Calculated properties

| crystal | case | functional | remark | result |
|---|---|---|---|---|
| InGaZnO4 (amorphous, low density, 4.75 g/cm³) | O atom (bonded to 1 Ga and 2 Zn at 1.82 to 1.95 Å), defect-free, melt-quenched sample 7 | LAK on r2SCAN geometries | such values missed their lab check; a learned potential made the glass | NQCC C_Q for ¹⁷O 4.46 MHz |
| amorphous In-Ga-Zn oxide (In:Ga:Zn = 2:1:1) | O atom (of a hydroxyl; neighbours In at 2.14 Å (which has 5 O), In at 2.35 Å (6 O), In at 2.41 Å (6 O); H at 0.976 Å; 0.98 Å from the defect) at interstitial H (charge -1; as a hydroxyl; nearest metals In at 2.4 Å, In at 2.6 Å, Zn at 2.6 Å, In at 2.6 Å and In at 3.3 Å) | HSE06 on r2SCAN geometries | such values missed their lab check; a learned potential made the glass; it may ionize in a larger cell; metals trap two of the electrons, and in HSE06 such forms are almost never as stable as charge +1 | NQCC C_Q for ¹⁷O -5.15 MHz; η (EFG) 0.74 |
| amorphous phase of In-Ga-Zn-O with 5:1:6 cation stoichiometry | O atom (bonded to 2 In and 2 Zn; 2.90 Å from the defect) at interstitial H (charge +1; as a hydroxyl; nearest metals Zn at 2.3 Å, Zn at 2.5 Å, In at 2.5 Å, In at 2.7 Å and In at 2.9 Å) | r²SCAN | such values missed their lab check; a learned potential made the glass | NQCC C_Q for ¹⁷O 2.15 MHz; η (EFG) 0.13 |
| amorphous phase of In-Ga-Zn-O with 1:2:1 cation stoichiometry | O atom (bonded to 3 Ga at 1.81 to 2.09 Å), defect-free, melt-quenched sample 2 | HSE06 on r2SCAN geometries | such values missed their lab check; a learned potential made the glass; the sign means little, as η is near 1 | NQCC C_Q for ¹⁷O 4.92 MHz |
| amorphous phase of In-Ga-Zn-O with 2:1:3 cation stoichiometry | O atom (bonded to 2 In and 1 Zn; 2.46 Å from the defect) at an O vacancy holding two H (charge +2; as one H on metal and a hydroxyl; the missing O was bonded to 1 In and 3 Zn; nearest metals Zn at 1.7 Å, Zn at 2.2 Å, Zn at 2.2 Å, In at 2.5 Å and Zn at 3.0 Å) | r²SCAN | such values missed their lab check; a learned potential made the glass | NQCC C_Q for ¹⁷O 5.47 MHz; η (EFG) 0.64 |
| amorphous In-Ga-Zn oxide (In:Ga:Zn = 4:1:1) | O atom (bonded to 3 In and 1 Zn; 3.00 Å from the defect) at an O vacancy (charge +2; the missing O was bonded to 3 In and 1 Ga; nearest metals Ga at 2.1 Å, In at 2.5 Å, In at 2.5 Å, In at 2.6 Å and Zn at 2.8 Å) | r²SCAN | such values missed their lab check; a learned potential made the glass | NQCC C_Q for ¹⁷O 2.92 MHz; η (EFG) 0.20 |
| am-Ga2O3 | O atom (bonded to 4 Ga at 1.91 to 2.04 Å), defect-free, melt-quenched sample 3 | r2SCAN with semicore states | such values missed their lab check; a learned potential made the glass | NQCC C_Q for ¹⁷O 2.24 MHz |
| amorphous phase of In-Ga-Zn-O with 2:1:2 cation stoichiometry | O atom (bonded to 2 Ga and 1 Zn; 3.65 Å from the defect) at an O vacancy holding one H (charge +1; as H on metal; the missing O was bonded to 1 In, 1 Ga and 1 Zn; nearest metals Ga at 1.8 Å, Zn at 1.9 Å, In at 2.2 Å, In at 3.5 Å and Ga at 3.5 Å) | LAK on r2SCAN geometries | such values missed their lab check; a learned potential made the glass | NQCC C_Q for ¹⁷O 4.13 MHz |
| amorphous phase of In-Ga-Zn-O with 3:1:1 cation stoichiometry | O atom (bonded to 2 In, 1 Ga and 1 Zn; 2.59 Å from the defect) at an O vacancy holding one H (charge -1; as H on metal; the missing O was bonded to 3 In and 1 Ga; nearest metals Ga at 1.7 Å, In at 2.4 Å, In at 2.6 Å, In at 2.9 Å and In at 3.4 Å) | HSE06 on r2SCAN geometries | such values missed their lab check; a learned potential made the glass; it may ionize in a larger cell; metals trap two of the electrons, and in HSE06 such forms are almost never as stable as charge +1; includes a lasting rearrangement of the glass | NQCC C_Q for ¹⁷O 2.33 MHz |
| amorphous indium zinc oxide with an atomic In:Zn ratio of 1:1 | O atom (bonded to 2 In and 1 Zn; to 2 In and 2 Zn without the defect; 3.03 Å from the defect) at an O vacancy holding one H (charge +1; as H on metal; the missing O was bonded to 1 In and 3 Zn; nearest metals Zn at 1.9 Å, Zn at 2.0 Å, Zn at 2.2 Å, In at 2.4 Å and Zn at 3.0 Å) | r²SCAN | such values missed their lab check; a learned potential made the glass | NQCC C_Q for ¹⁷O 3.81 MHz; η (EFG) 0.39 |
| amorphous indium zinc oxide with an atomic In:Zn ratio of 1:3 | O atom (bonded to 1 In and 2 Zn; 3.35 Å from the defect) at an O vacancy (charge 0; the missing O was bonded to 1 In and 3 Zn; nearest metals Zn at 1.7 Å, In at 1.9 Å, Zn at 1.9 Å, Zn at 2.2 Å and Zn at 3.0 Å) | r²SCAN | such values missed their lab check; a learned potential made the glass; it may ionize in a larger cell | NQCC C_Q for ¹⁷O 5.11 MHz; η (EFG) 0.69 |
| amorphous In-Ga-Zn oxide (In:Ga:Zn = 5:1:3) | O atom (bonded to 4 In; 3.70 Å from the defect) at interstitial H (charge +1; as a hydroxyl; nearest metals Zn at 2.4 Å, In at 2.6 Å, Ga at 2.6 Å, In at 2.8 Å and In at 3.1 Å) | LAK on r2SCAN geometries | such values missed their lab check; a learned potential made the glass | NQCC C_Q for ¹⁷O -0.52 MHz |
| amorphous gallium zinc oxide with an atomic Ga:Zn ratio of 1:2 | O atom (bonded to 1 Ga and 2 Zn at 1.80 to 1.96 Å), defect-free, melt-quenched sample 1 | r²SCAN | such values missed their lab check; a learned potential made the glass | NQCC C_Q for ¹⁷O 4.54 MHz; η (EFG) 0.60 |
| amorphous phase of In-Ga-Zn-O with 1:4:1 cation stoichiometry | O atom (bonded to 1 In and 2 Ga at 1.86 to 2.19 Å), defect-free, melt-quenched sample 2 | LAK on r2SCAN geometries | such values missed their lab check; a learned potential made the glass | NQCC C_Q for ¹⁷O 6.14 MHz |
| amorphous In-Ga-Zn oxide (In:Ga:Zn = 1:1:4) | O atom (bonded to 1 In, 1 Ga and 1 Zn; 3.34 Å from the defect) at an O vacancy holding one H (charge +1; as H on metal; the missing O was bonded to 1 In and 2 Zn; nearest metals Zn at 1.8 Å, In at 2.0 Å, Zn at 3.0 Å, Zn at 3.1 Å and Ga at 3.1 Å) | LAK on r2SCAN geometries | such values missed their lab check; a learned potential made the glass | NQCC C_Q for ¹⁷O 4.48 MHz |
| amorphous phase of In-Ga-Zn-O with 1:1:2 cation stoichiometry | O atom (bonded to 1 In and 3 Zn; 2.62 Å from the defect) at an O vacancy (charge 0; the missing O was bonded to 2 In and 2 Zn; nearest metals Zn at 1.7 Å, In at 1.8 Å, In at 2.5 Å, Zn at 2.6 Å and Zn at 3.5 Å) | HSE06 on r2SCAN geometries | such values missed their lab check; a learned potential made the glass | NQCC C_Q for ¹⁷O -2.01 MHz |
| amorphous phase of In-Ga-Zn-O with 3:1:2 cation stoichiometry | O atom (bonded to 2 In, 1 Ga and 1 Zn; 2.68 Å from the defect) at interstitial H (charge -1; as H on metal; nearest metals Zn at 1.8 Å, In at 1.9 Å, Zn at 2.5 Å, In at 2.7 Å and Ga at 3.3 Å) | LAK on r2SCAN geometries | such values missed their lab check; a learned potential made the glass; usually not the lowest form at this charge; includes a lasting rearrangement of the glass | NQCC C_Q for ¹⁷O -2.66 MHz |
| amorphous indium gallium oxide with an atomic In:Ga ratio of 2:1 | O atom (bonded to 4 In; to 3 In without the defect; 2.80 Å from the defect) at interstitial H (charge -1; as a hydroxyl; nearest metals Ga at 2.4 Å, In at 2.5 Å, Ga at 2.6 Å, In at 2.6 Å and In at 2.7 Å) | LAK on r2SCAN geometries | such values missed their lab check; a learned potential made the glass; metals trap two of the electrons, and in HSE06 such forms are almost never as stable as charge +1 | NQCC C_Q for ¹⁷O -2.38 MHz |
| amorphous phase of In-Ga-Zn-O with 4:2:3 cation stoichiometry | O atom (bonded to 3 In and 1 Zn at 1.91 to 2.25 Å), defect-free, melt-quenched sample 1 | LAK on r2SCAN geometries | such values missed their lab check; a learned potential made the glass | NQCC C_Q for ¹⁷O -2.38 MHz |
| amorphous In2O3 | O atom (bonded to 3 In; 2.89 Å from the defect) at interstitial H (charge -1; as H on metal; nearest metals In at 1.8 Å, In at 2.0 Å, In at 2.8 Å, In at 3.2 Å and In at 3.3 Å) | r²SCAN | such values missed their lab check; a learned potential made the glass; usually not the lowest form at this charge | NQCC C_Q for ¹⁷O 5.28 MHz; η (EFG) 0.56 |
| amorphous In-Ga oxide (In:Ga = 1:1) | O atom (bonded to 2 In and 1 Ga; to 3 In and 1 Ga without the defect; 2.73 Å from the defect) at interstitial H (charge -1; as H on metal; nearest metals In at 1.9 Å, In at 2.0 Å, Ga at 2.6 Å, In at 2.9 Å and Ga at 3.4 Å) | LAK on r2SCAN geometries | such values missed their lab check; a learned potential made the glass; usually not the lowest form at this charge; includes a lasting rearrangement of the glass | NQCC C_Q for ¹⁷O -2.83 MHz |